Calculated properties

crystal; symmetry; system; functional; remark; result
cubic perovskite BaTiO3; -; +2% [001] uniaxial strain; MACE-MPA-0 (machine-learned potential); -; "total energy per atom referenced to zero strain 3.324 meV atom⁻¹; σ_uniaxial (tensile > 0) 3.969 GPa"
Hf2SnSiO8; I-4m2, tetragonal; -1.2% [110] uniaxial strain; r2SCAN meta-GGA; -; "total energy per atom referenced to zero strain 0.723 meV atom⁻¹; σ_uniaxial (tensile > 0) -1.607 GPa"
Hg4Zn4S5Se3; Cm; +3% uniaxial strain along [100], other dimensions held; DFT (PBEsol); -; "total energy per atom referenced to zero strain 6.285 meV atom⁻¹; σ_uniaxial (tensile > 0) 2.941 GPa"
B3P2As; I-4m2, tetragonal; +1% [100] uniaxial strain; MACE-MPA-0+D3(BJ) (machine-learned potential); -; "total energy per atom referenced to zero strain 0.920 meV atom⁻¹; σ_uniaxial (tensile > 0) 2.426 GPa"
Ge5SiN8; F-43m; +1.5% uniaxial strain along [001]; DFT (PBE); -; "total energy per atom referenced to zero strain 2.021 meV atom⁻¹; σ_uniaxial (tensile > 0) 4.261 GPa"
PbCd4S4Se; I-4m2; +3% biaxial strain in the (100) plane, other dimensions held; SevenNet-l3i5+D3(BJ) (machine-learned potential); -; "total energy per atom referenced to zero strain 15.36 meV atom⁻¹; mean in-plane stress σ∥ (positive = tensile) 2.924 GPa"
GeSi5N8; Pm; +0.75% biaxial strain in the (001) plane; DFT (PBEsol); -; "total energy per atom referenced to zero strain 1.612 meV atom⁻¹; mean in-plane stress σ∥ (positive = tensile) 3.232 GPa"
ordered In0.75Ga0.25P; Amm2, orthorhombic; biaxially strained by +1.5% in the (001) plane, cell otherwise fixed; PET-MAD-S 1.6 (machine-learned potential); -; "total energy per atom referenced to zero strain 4.895 meV atom⁻¹; mean in-plane stress σ∥ (positive = tensile) 2.086 GPa"
MnBi; P6_3/mmc, hexagonal; +1.2% (0001) biaxial strain; SevenNet-l3i5 (machine-learned potential); -; "total energy per atom referenced to zero strain 1.561 meV atom⁻¹; mean in-plane stress σ∥ (positive = tensile) 0.890 GPa"
α-cristobalite SiO2; -; +2.4% (001) biaxial strain; non-SCC DFTB (tight binding); -; "total energy per atom referenced to zero strain 3.389 meV atom⁻¹; mean in-plane stress σ∥ (positive = tensile) 1.629 GPa"
CuO; P63/mmc; +3% biaxial strain in the (0001) plane; PBE+D3(BJ); -; "total energy per atom referenced to zero strain 28.38 meV atom⁻¹; mean in-plane stress σ∥ (positive = tensile) 10.76 GPa"
ZrSi2O6; C2, monoclinic; +2.4% [010] uniaxial strain; PET-MAD-S 1.6 (machine-learned potential); -; "total energy per atom referenced to zero strain 1.355 meV atom⁻¹; σ_uniaxial (tensile > 0) 1.174 GPa"
ordered W0.5Mo0.5; Cmmm, orthorhombic; -1% (010) biaxial strain; PET-OMat-S (machine-learned potential); -; "total energy per atom referenced to zero strain 4.720 meV atom⁻¹; mean in-plane stress σ∥ (positive = tensile) -4.836 GPa"
CdHg2Te3; Imm2, orthorhombic; -1% (010) biaxial strain; DFT (PBEsol); -; "total energy per atom referenced to zero strain 1.491 meV atom⁻¹; mean in-plane stress σ∥ (positive = tensile) -0.667 GPa"
RhCo3; Pmm2, orthorhombic; +3% axial strain along [001] at fixed cross-section; DFT (PBE); doubtful; total energy per atom referenced to zero strain 10.64 meV atom⁻¹
zinc-blende CdTe; F-43m; +3% biaxial strain in the (111) plane, other dimensions held; r2SCAN meta-GGA; -; "total energy per atom referenced to zero strain 16.26 meV atom⁻¹; mean in-plane stress σ∥ (positive = tensile) 2.478 GPa"
Li2TaNbO6; R3, rhombohedral; +0.75% (11-20) biaxial strain; PET-OMAD-S (machine-learned potential); -; "total energy per atom referenced to zero strain 0.971 meV atom⁻¹; mean in-plane stress σ∥ (positive = tensile) 1.960 GPa"
Sn2PbSi; Pmm2, orthorhombic; +2.25% [010] uniaxial strain; PET-OMAD-S (machine-learned potential); -; "total energy per atom referenced to zero strain 2.465 meV atom⁻¹; σ_uniaxial (tensile > 0) 1.086 GPa"
InGaSSe; P-6m2, hexagonal; -3% [0001] uniaxial strain; SevenNet-0+D3(BJ) (machine-learned potential); -; "total energy per atom referenced to zero strain 2.599 meV atom⁻¹; σ_uniaxial (tensile > 0) -1.159 GPa"
Ti3W3Ru7; R3m, rhombohedral; +2.4% (0001) biaxial strain; PET-OMat-S (machine-learned potential); -; "total energy per atom referenced to zero strain 17.19 meV atom⁻¹; mean in-plane stress σ∥ (positive = tensile) 7.351 GPa"
CdZn3S2Se2; P3m1; -2.4% uniaxial strain along [1-100]; SevenNet-0+D3(BJ) (machine-learned potential); -; "total energy per atom referenced to zero strain 2.251 meV atom⁻¹; σ_uniaxial (tensile > 0) -1.330 GPa"
cubic BaZrO3; Pm-3m, cubic; -3% (001) biaxial strain; RPBE; -; "total energy per atom referenced to zero strain 29.17 meV atom⁻¹; mean in-plane stress σ∥ (positive = tensile) -10.60 GPa"
CsSc3Au2Te6; C2/m, monoclinic; +1.5% [010] uniaxial strain; SevenNet-0 (machine-learned potential); -; "total energy per atom referenced to zero strain 0.722 meV atom⁻¹; σ_uniaxial (tensile > 0) 0.492 GPa"
ordered CdS0.4Se0.6; C2/m, monoclinic; shear strain of +6.75% between the [100] and [010] directions; r2SCAN meta-GGA; -; "total energy per atom referenced to zero strain 11.69 meV atom⁻¹; shear stress τ 2.513 GPa"
InNbO2S2; P2_1, monoclinic; -1.6% (001) biaxial strain; DFT (PBEsol); -; "total energy per atom referenced to zero strain 4.445 meV atom⁻¹; mean in-plane stress σ∥ (positive = tensile) -2.631 GPa"
hcp Co; -; -0.8% (0001) biaxial strain; PET-OMat-S (machine-learned potential); -; "total energy per atom referenced to zero strain 1.600 meV atom⁻¹; mean in-plane stress σ∥ (positive = tensile) -2.955 GPa"
SnPtSe4; -; atomically thin sheet, ε_biax = +1% in plane; PET-OMAD-S (machine-learned potential); -; "total energy per atom referenced to zero strain 1.925 meV atom⁻¹; average in-plane stress σ2D (+ tensile, − compressive) 0.744 N/m"
M'-YTaO4; P2/c; -2.25% biaxial strain in the (001) plane, other dimensions held; MACE-MPA-0 (machine-learned potential); -; "total energy per atom referenced to zero strain 12.41 meV atom⁻¹; mean in-plane stress σ∥ (positive = tensile) -7.509 GPa"
Li3Mn3SbO8; C2/m; +3.6% biaxial strain in the (001) plane, other dimensions held; MACE-MPA-0 (machine-learned potential); -; "total energy per atom referenced to zero strain 17.02 meV atom⁻¹; mean in-plane stress σ∥ (positive = tensile) 6.187 GPa"
rutile GeO2; P4_2/mnm, tetragonal; -1.5% (001) biaxial strain; rigid-ion Morse (force field); -; "total energy per atom referenced to zero strain 7.004 meV atom⁻¹; mean in-plane stress σ∥ (positive = tensile) -8.185 GPa"
sphalerite (ZnS); -; -1% (111) biaxial strain; CHGNet 0.3.0 (machine-learned potential); -; "total energy per atom referenced to zero strain 1.325 meV atom⁻¹; mean in-plane stress σ∥ (positive = tensile) -1.143 GPa"
Mg2Zn3O5; Imm2; +0.5% biaxial strain in the (010) plane; rigid-ion Morse (force field); -; "total energy per atom referenced to zero strain 0.385 meV atom⁻¹; mean in-plane stress σ∥ (positive = tensile) 1.046 GPa"